Computed values

Within r2SCAN, the (001) Zr7LaSr8O24 surface in P-1 is found to have a γ_surf of 1.0 J/m².

Within PBEsol, the (331) Ru2MgSb surface in Fm-3m is found to have a γ_surf of 2.0 J/m².

The (10-10) surface of Zn3Al2SeS5 in R3 was studied in r2SCAN, where its γ_surf equals 0.6 J/m².

the (001) ZnCd3Te4 surface in I-42m was studied in r2SCAN+rVV10, where its γ_surf equals 0.5 J/m².

Within r2SCAN, the (110) surface of ZrTiSb in I4/mmm is found to have a γ_surf of 1.3 J/m².

The (100) surface of Pb15CdTe16 in Im-3m was studied in r2SCAN (remark: may be polar), where its γ_surf equals 0.3 J/m².

Within r2SCAN, the (11-20) ferroelectric NbLiO3 surface is found to have a γ_surf of 1.2 J/m².

the (111) Ir4Na3Ge4 surface in I-43m was studied in r2SCAN, where its γ_surf equals 1.2 J/m².

the (100) Pd6Si surface in Cmcm was studied in r2SCAN, where its γ_surf equals 1.5 J/m².

Within r2SCAN, the (113) Ta3Ti2B6 surface in Amm2 is found to have a γ_surf of 3.3 J/m².

the (123) Zn3Rb2S4 surface in Ibam was studied in r2SCAN+rVV10, where its γ_surf equals 0.5 J/m².

the (01-15) Zr9Hf3O4 surface in R32 was studied in r2SCAN, where its γ_surf equals 2.1 J/m².

the (10-2) SbTe5 surface in P2/m was studied in r2SCAN+rVV10 (remark: perhaps lowered by a distortion), where its γ_surf equals 0.3 J/m².

Within PBEsol, the (100) surface of Ti3Cu2O in P4132 is found to have a γ_surf of 2.3 J/m².

Within LDA, the (10-12) Ru3Mo surface in P-6m2 is found to have a γ_surf of 3.3 J/m².

the (010) Ga2TeS2 surface in Cc was studied in r2SCAN, where its γ_surf equals 0.4 J/m².

Within r2SCAN, the (010) marcasite-type RuSb2 surface is found to have a γ_surf of 1.2 J/m².

the (010) GaCuTeS surface in Cc was studied in r2SCAN, where its γ_surf equals 0.4 J/m².

Within r2SCAN, the (110) AlAu2 surface in Pnma is found to have a γ_surf of 0.9 J/m².

Within r2SCAN, the (21-31) surface of Y3Rh2In3 in P-62m is found to have a γ_surf of 1.2 J/m².

Within r2SCAN, the (110) surface of CsBC2F8 in P21/m (remark: perhaps lowered by a distortion) is found to have a γ_surf of 0.1 J/m².

Within r2SCAN+U, the (100) triclinic V2CoO6 surface is found to have a γ_surf of 0.7 J/m².

the (001) NbPrNaKO5 surface in P4/nmm (same facet, different termination) was studied in r2SCAN (remark: may be polar), where its γ_surf equals 1.4 J/m².

Within r2SCAN, the (401) Ni3HfGe2 surface in C2/m is found to have a γ_surf of 1.7 J/m².

the (110) L12 Mn3Ge surface in Pm-3m was studied in r2SCAN, where its γ_surf equals 1.6 J/m².

Within r2SCAN, the (210) cubic double perovskite TaScBa2O6 surface is found to have a γ_surf of 1.4 J/m².

Within PBEsol, the (211) Be2AuTi2 surface in P4/mbm is found to have a γ_surf of 2.5 J/m².

Within r2SCAN, the (311) Al4InCuS8 surface in F-43m (remark: may be polar) is found to have a γ_surf of 0.7 J/m².

Within r2SCAN, the (110) Ti15HfSr8Ba8O48 surface in I4mm is found to have a γ_surf of 1.2 J/m².

Within r2SCAN, the (111) N2H8NaInF6 surface in Fm-3m (remark: perhaps lowered by a distortion) is found to have a γ_surf of 0.4 J/m².

Within r2SCAN+rVV10, the (100) Zr5Ge2Sb2 surface in Cmce is found to have a γ_surf of 1.1 J/m².

Within r2SCAN, the (001) surface of TaNb7 in I4/mmm is found to have a γ_surf of 2.4 J/m².